First-principles data

According to optB88-vdW//rev-vdW-DF2, the molybdenum (110) surface with adsorbed PF₃ (supercell area of 1.12 nm²) has a ΔE_ads per adsorbate (mean, 0.9 nm^-2, negative = exothermic) of -1.53 eV, a ΔE_ads per adsorbate (mean, 1.8 nm^-2, negative = exothermic) of -1.56 eV, a ΔE_ads per adsorbate (mean, 2.7 nm^-2, negative = exothermic) of -1.56 eV, a ΔE_ads per adsorbate (mean, 3.6 nm^-2, negative = exothermic) of -1.57 eV, a ΔE_ads per adsorbate (mean, 4.5 nm^-2, negative = exothermic) of -1.57 eV and a ΔE_ads per adsorbate (mean, 5.3 nm^-2, negative = exothermic) of -1.47 eV. According to optB88-vdW//rev-vdW-DF2, an ethylbenzene adlayer on Ru(101̄1) (1.59 nm² cell, PhEt: ethylbenzene) (remark: not checked against measurements; at best metastable in rev-vdW-DF2; a forced packing, past saturation) has a ΔE_ads per adsorbate (mean, 3.2 nm^-2, negative = exothermic) of -1.29 eV. According to r2SCAN+rVV10//rev-vdW-DF2, an adsorbate layer of NO on Al₃Ta(110) with Al termination (supercell area of 1.4 nm²) (remark: not checked against measurements; the surface itself rearranges; at best metastable in rev-vdW-DF2) has a ΔE_ads per adsorbate (mean, 5.7 nm^-2, negative = exothermic) of -2.44 eV. According to RPBE//rev-vdW-DF2, the rhodium (111) surface with adsorbed NH₃ (supercell area of 1.01 nm²) has a ΔE_ads per adsorbate (mean, 1.0 nm^-2, negative = exothermic) of -0.59 eV, a ΔE_ads per adsorbate (mean, 2.0 nm^-2, negative = exothermic) of -0.50 eV, a ΔE_ads per adsorbate (mean, 3.0 nm^-2, negative = exothermic) of -0.42 eV, a ΔE_ads per adsorbate (mean, 4.0 nm^-2, negative = exothermic) of -0.36 eV, a ΔE_ads per adsorbate (mean, 5.0 nm^-2, negative = exothermic) of -0.20 eV and a ΔE_ads per adsorbate (mean, 6.0 nm^-2, negative = exothermic) of -0.11 eV. At the RPBE//rev-vdW-DF2 level, CH₃/Al₃Sc(111), Al/Sc-terminated surface (supercell area of 1.16 nm²) (remark: not checked against measurements) shows a ΔE_ads per adsorbate (mean, 0.9 nm^-2, negative = exothermic) of -1.65 eV, a ΔE_ads per adsorbate (mean, 3.4 nm^-2, negative = exothermic) of -1.67 eV, a ΔE_ads per adsorbate (mean, 5.2 nm^-2, negative = exothermic) of -1.55 eV, a ΔE_ads per adsorbate (mean, 6.9 nm^-2, negative = exothermic) of -1.48 eV, a ΔE_ads per adsorbate (mean, 8.6 nm^-2, negative = exothermic) of -1.32 eV and a ΔE_ads per adsorbate (mean, 10.3 nm^-2, negative = exothermic) of -1.21 eV. According to RPBE//rev-vdW-DF2, an adlayer of NO on Al/Co-terminated CoAl(110) (0.91 nm² cell) (remark: not checked against measurements; lies above a mixture of thinner and denser layers in rev-vdW-DF2) has a ΔE_ads per adsorbate (mean, 11.0 nm^-2, negative = exothermic) of -1.45 eV and a ΔE_ads per adsorbate (mean, 16.5 nm^-2, negative = exothermic) of -0.69 eV. At the r2SCAN+rVV10//rev-vdW-DF2 level, surface-bound NO on the mixed Ru/Si-terminated (110) plane of RuSi with the CsCl crystal structure (supercell area of 0.97 nm²) (remark: not checked against measurements) shows a ΔE_ads per adsorbate (mean, 12.3 nm^-2, negative = exothermic) of -1.27 eV. According to rev-vdW-DF2, an adlayer of cod on Ir(111) (1.61 nm² cell, cod: 1,5-cyclooctadiene) (remark: not checked against measurements; a forced packing, past saturation) has a ΔE_ads per adsorbate (mean, 3.7 nm^-2, negative = exothermic) of -1.23 eV, a ΔE_ads per adsorbate (mean, 4.3 nm^-2, negative = exothermic) of -0.45 eV and a ΔE_ads per adsorbate (mean, 5.0 nm^-2, negative = exothermic) of 1.15 eV. At the optB88-vdW//rev-vdW-DF2 level, PF₃/IrSi(011), Si-terminated (axes b < a < c) (supercell area of 1.57 nm²) (remark: not checked against measurements) shows a ΔE_ads per adsorbate (mean, 0.6 nm^-2, negative = exothermic) of -1.26 eV, a ΔE_ads per adsorbate (mean, 1.3 nm^-2, negative = exothermic) of -1.28 eV, a ΔE_ads per adsorbate (mean, 1.9 nm^-2, negative = exothermic) of -1.28 eV, a ΔE_ads per adsorbate (mean, 2.5 nm^-2, negative = exothermic) of -1.29 eV, a ΔE_ads per adsorbate (mean, 3.2 nm^-2, negative = exothermic) of -1.23 eV and a ΔE_ads per adsorbate (mean, 3.8 nm^-2, negative = exothermic) of -1.19 eV. According to rev-vdW-DF2, an adsorbate layer of PF₃ on NiSi₂(111) with Si termination (supercell area of 1.15 nm²) (remark: not checked against measurements; at best metastable in rev-vdW-DF2) has a ΔE_ads per adsorbate (mean, 0.9 nm^-2, negative = exothermic) of -0.01 eV. At the optB88-vdW//rev-vdW-DF2 level, an adsorbate layer of NO on CoSi₂(111) with Si termination (supercell area of 1.12 nm²) (remark: not checked against measurements; the surface itself rearranges; at best metastable in rev-vdW-DF2) shows a ΔE_ads per adsorbate (mean, 8.1 nm^-2, negative = exothermic) of -2.14 eV. According to RPBE//rev-vdW-DF2, an adlayer of PF3 on Ni/Si-terminated NiSi(010) (axes b < a < c) (1.16 nm² cell) (remark: not checked against measurements; the surface itself rearranges) has a ΔE_ads per adsorbate (mean, 4.3 nm^-2, negative = exothermic) of -0.33 eV and a ΔE_ads per adsorbate (mean, 5.2 nm^-2, negative = exothermic) of -0.19 eV. According to RPBE//rev-vdW-DF2, Al-terminated γ-TiAl(110) bearing a NO adlayer (supercell area of 1.37 nm²) (remark: not checked against measurements; at best metastable in rev-vdW-DF2) has a ΔE_ads per adsorbate (mean, 4.4 nm^-2, negative = exothermic) of -2.55 eV and a ΔE_ads per adsorbate (mean, 9.5 nm^-2, negative = exothermic) of -2.11 eV. According to RPBE//rev-vdW-DF2, an adlayer of CO on Al-terminated θ-CuAl2(001) (1.46 nm² cell) (remark: not checked against measurements; the surface itself rearranges) has a ΔE_ads per adsorbate (mean, 5.5 nm^-2, negative = exothermic) of -0.29 eV and a ΔE_ads per adsorbate (mean, 17.1 nm^-2, negative = exothermic) of 0.05 eV. At the r2SCAN+rVV10//rev-vdW-DF2 level, an adlayer of CO on W(110) (1.14 nm² cell) shows a ΔE_ads per adsorbate (mean, 0.9 nm^-2, negative = exothermic) of -2.33 eV, a ΔE_ads per adsorbate (mean, 3.5 nm^-2, negative = exothermic) of -2.35 eV, a ΔE_ads per adsorbate (mean, 5.3 nm^-2, negative = exothermic) of -2.24 eV, a ΔE_ads per adsorbate (mean, 7.0 nm^-2, negative = exothermic) of -2.20 eV, a ΔE_ads per adsorbate (mean, 8.8 nm^-2, negative = exothermic) of -2.14 eV and a ΔE_ads per adsorbate (mean, 10.5 nm^-2, negative = exothermic) of -2.13 eV. At the RPBE//rev-vdW-DF2 level, CO-covered Si-terminated tetragonal MoSi₂(112) (supercell area of 1.24 nm²) (remark: not checked against measurements) shows a ΔE_ads per adsorbate (mean, 0.8 nm^-2, negative = exothermic) of -0.33 eV. According to RPBE//rev-vdW-DF2, CO/NiAl(110), Al/Ni-terminated surface (supercell area of 0.94 nm²) (remark: not checked against measurements) has a ΔE_ads per adsorbate (mean, 12.8 nm^-2, negative = exothermic) of -0.38 eV. At the r2SCAN+rVV10//rev-vdW-DF2 level, NH₃/TiN(100), N/Ti-terminated surface (supercell area of 1.07 nm²) (remark: not checked against measurements) shows a ΔE_ads per adsorbate (mean, 0.9 nm^-2, negative = exothermic) of -0.93 eV, a ΔE_ads per adsorbate (mean, 3.7 nm^-2, negative = exothermic) of -0.87 eV, a ΔE_ads per adsorbate (mean, 5.6 nm^-2, negative = exothermic) of -0.85 eV, a ΔE_ads per adsorbate (mean, 7.5 nm^-2, negative = exothermic) of -0.77 eV and a ΔE_ads per adsorbate (mean, 11.2 nm^-2, negative = exothermic) of -0.58 eV.